Within GGA-PBE, Bi2FeAlO6 (bismuth iron aluminum oxide) (R3) (uniaxial [1-100] strain of +2.4%, laterally clamped) (remark: not the ground state) is found to have a net moment of 0.50 μB/atom.